NaCl-type SeZr, spin polarization neglected | DFT-PBE | E_f: -1.01 eV/atom
INi2Th2 (P63/mmc, no. 194) | r2SCAN+rVV10 | E_f: -0.65 eV/atom
A15 Cr3Ge | DFT-r2SCAN | E_f: 0.03 eV/atom
LiNiH3 (Pm-3m) | DFT-r2SCAN | E_f: -0.29 eV/atom
Cs3O3Sb (P213, no. 198) | r2SCAN+rVV10 | E_f: -1.71 eV/atom
CdFr2SnTe4 (I-42m, no. 121) | r2SCAN+rVV10 | E_f: -0.78 eV/atom
CsPtP (P21/c) | DFT-r2SCAN | E_f: -0.73 eV/atom
LiNdOS (P4/nmm) | DFT-PBE | E_f: -2.38 eV/atom
Mn9O8F2 (C2) | r2SCAN+U | E_f: -2.09 eV/atom
Cs2PdBr6 (I4/mmm) | optB86b-vdW | E_f: -1.02 eV/atom
EuNi5As3 (Cmcm) | DFT-r2SCAN | E_f: -0.58 eV/atom
Br2Cl4TcV (Cm, no. 8) | r2SCAN+U+rVV10 | E_f: -1.10 eV/atom